Simulation summary

We ran r2SCAN molecular dynamics on the recoil ejection of In from the surface of bare bixbyite In2O3(111) (kick along the outward normal to the In atom, which has 5 In-O bonds to the surface and lies 0.87 Å below the highest atom, 1.78 nm² cell at 0 K, one trajectory after a recoil of 15.89 eV) and found that its F_restoring on In at t = 10.04 fs is 2.87 eV/Å, its F_restoring on In at t = 21.08 fs is 3.94 eV/Å, its F_restoring on In at t = 33.02 fs is 4.72 eV/Å, its F_restoring on In at t = 44.04 fs is 4.42 eV/Å, its F_restoring on In at t = 58.98 fs is 2.95 eV/Å and its F_restoring on In at t = 72.82 fs is 1.58 eV/Å.